Calculated properties

1. Sr2HfGeO6 (space group Fm-3m): DFT-LDA effective mass of electrons 0.37 mₑ